Simulation summary

At the r²SCAN level, Pd3Pt2 (space group I4/mmm, #139) shows an electronic DOS in a window of about ±0.2 eV centered on the Fermi energy of 1.827 states/eV per atom.
According to PBEsol+SOC, MoCoRh5In (space group Pmmm) has an electronic DOS in a window of about ±0.2 eV centered on the Fermi energy of 0.924 states/eV per atom, a largest single-site spin moment (m_max) of 0.926 Bohr magnetons and a largest orbital moment magnitude on any atom of 0.070 Bohr magnetons.
According to HSE, NbPd2 (space group Immm) has an electronic DOS in a window of about ±0.2 eV centered on the Fermi energy of 0.482 states/eV per atom and an average Fermi velocity of 6.765 10⁵ m/s.
At the r²SCAN level, MgO2Sr (space group P4/nmm, #129) shows an atomic volume of 13.7 Å3/atom.
At the r²SCAN level, IrOPY (space group P4/nmm, #129) shows a room-temperature resistivity of 44.7 μΩ-cm.
According to r²SCAN, AgCu4Rh (space group F-43m, #216) has an electronic DOS in a window of about ±0.2 eV centered on the Fermi energy of 0.412 states/eV per atom, a ħω_p (directional average) of 5.049 eV and a direction-averaged ρλ of 11.30 10⁻¹⁶ Ω m².
According to SevenNet-0 (machine-learned potential), Hf4Nb4Ni3Pd (space group I4mm) has an atomic volume of 17.2 Å3/atom.
At the SevenNet-l3i5 (machine-learned potential) level, Cu2PSe4 (space group I-42m, #121) shows a Hill shear modulus of 11.44 GPa, a polycrystalline Young's modulus (Hill) of 30.90 GPa, a second-order elastic constant C11 of 44.24 GPa, a second-order elastic constant C12 of 27.72 GPa, a second-order elastic constant C13 of 31.12 GPa and a second-order elastic constant C33 of 42.01 GPa.
At the LAK level, Ti2ZnGa (space group I4/mmm) (on the lattice of Ti2ZnSn) shows an electronic DOS in a window of about ±0.2 eV centered on the Fermi energy of 0.966 states/eV per atom and an average Fermi velocity of 3.277 10⁵ m/s.
According to rMS-RPBEl, CrNi5 (space group F-43m, #216) (remark: not the ground state) has an atomic volume of 11.6 Å3/atom.
At the r²SCAN level, CuIn3P2S2 (space group P-4m2, #115) shows a heat of formation of -0.50 eV atom⁻¹.
At the LDA level, half-Heusler BiHfRh shows a theoretical minimum direct band gap of 0.502 eV.
At the r²SCAN level, HgPb3STe3 (space group R3m, #160) (remark: doubtful: the gap is so narrow that the bands may be inverted) shows an orientationally averaged effective hole mass (harmonic average) of 1.050 m0.
According to WC, CLiLuO6Si (space group R3, #146) (remark: doubtful: the cell and its end members may not have kept one structure) has an alloy formation enthalpy from the R-3 parent compounds LiLuC2O6 and LiLuSi2O6 of 140.8 meV per atom.
According to PET-OMat-S (machine-learned potential), BaCoNiO6Sr (space group F-43m, #216) has a lowest ω_opt(Γ) (< 0 if imaginary) of 92.77 1/cm.
According to PET-OMat-S (machine-learned potential), Ir4Co (space group R-3m) has a heat of formation of 0.02 eV atom⁻¹.